First-principles data

fluorinated monoclinic HfO2(-111) with a surface F density of 18.3 × 10¹⁴ cm⁻², C atom (bonded to 3 H and C) of intact adsorbed acetic acid, adsorbed at a surface density of 0.76 × 10¹⁴ per cm²
functional: r²SCAN on r²SCAN+rVV10 geometries
remark: the surface is metastable, as it has a lower form; a bond of the surface opens
Bader charge of C (ground state): -0.02 e
Bader charge of C (with the core hole, counting its charge): -1.12 e
adsorbate's gain of Bader electrons with the core hole (which overstates the charge transfer): 0.09

low quartz (silica), C substitutional on O, charge +2, atom: C with 1 O at 1.28 Å and 2 Si at 1.93 to 1.95 Å, part of the defect
functional: DFT-r2SCAN
Bader charge of C (ground state): -0.18 e

bare Mo(110) surface, C atom (in C4H10Al; bonded to 3 H and C; 3.3 Å above the adsorbate-free surface's top heavy atom) of reacted AlEt3 (split into C4H10Al (on Mo) and C2H5 (on Mo)), adsorbed at a surface density of 0.89 × 10¹⁴ per cm²
functional: r²SCAN on r²SCAN+rVV10 geometries
remark: other products may be lower
Bader charge of C (ground state): 0.01 e
Bader charge of C (with the core hole, counting its charge): -1.08 e
adsorbate's gain of Bader electrons with the core hole (which overstates the charge transfer): 0.61

bare Ru(0001), C atom (in C2H5N; bonded to 3 H and N) of the adsorbed product of the step NMe2* → MeN=CH2* + H* (earlier: NMe2 is adsorbed alone), coverage 0.99 per nm²
functional: r²SCAN on r²SCAN+rVV10 geometries
remark: the product may have lower forms
Bader charge of C (ground state): 0.29 e
Bader charge of C (with the core hole, counting its charge): -0.75 e
adsorbate's gain of Bader electrons with the core hole (which overstates the charge transfer): 0.58

Ir(111)-(2×2)-O (θ = 1/4, fcc sites), C atom (bonded to H, 2 C and Ru, and to Ir of the surface) of intact adsorbed Ru(EtCp)2, adsorbed at a surface density of 0.98 × 10¹⁴ per cm²
functional: r²SCAN on r²SCAN+rVV10 geometries
remark: partly dissociated, with a bond stretched by over 18%
Bader charge of C (ground state): -0.21 e
Bader charge of C (with the core hole, counting its charge): -1.03 e
adsorbate's gain of Bader electrons with the core hole (which overstates the charge transfer): 0.65

clean Si(100)-p(2×2) surface with asymmetric dimers, C atom (in C5MoO5; bonded to O and Mo; one of 5 alike) of reacted Mo(CO)6 (split into C5MoO5 (on Si) and CO (on Si)), adsorbed at a surface density of 0.85 × 10¹⁴ per cm²
functional: r²SCAN on r²SCAN+rVV10 geometries
remark: other products may be lower; less sure, as electrons probably drifted into a level that the hole pulls down
Bader charge of C (with the core hole, counting its charge): 0.31 e
adsorbate's gain of Bader electrons with the core hole (which overstates the charge transfer): 0.34

hydroxylated alpha-phase Al2O3 (0001) with 15.3 × 10¹⁴ bridging OH groups per cm², C atom (bonded to 3 H and N; one of 4 alike) of intact adsorbed Zr(NEtMe)4, adsorbed at a surface density of 0.73 × 10¹⁴ per cm²
functional: r²SCAN on r²SCAN+rVV10 geometries
Bader charge of C (ground state): 0.34 e
Bader charge of C (with the core hole, counting its charge): -0.79 e
adsorbate's gain of Bader electrons with the core hole (which overstates the charge transfer): 0.08
range of the initial-state C 1s shifts over the like atoms (highest less lowest): 0.50 eV

am-InGaZnO4 with a surface OH concentration of 6.9 per nm², C atom (bonded to 3 H and N; C-N 1.46 Å) of intact adsorbed ZrCp(NMe2)3, adsorbed at a surface density of 0.86 × 10¹⁴ per cm²
functional: r²SCAN on r²SCAN+rVV10 geometries
remark: one small patch, and a learned potential made the glass; the surface is metastable, as it has a lower form; at best metastable, as a reacted form is lower
Bader charge of C (ground state): 0.34 e
Bader charge of C (with the core hole, counting its charge): -0.79 e
adsorbate's gain of Bader electrons with the core hole (which overstates the charge transfer): 0.10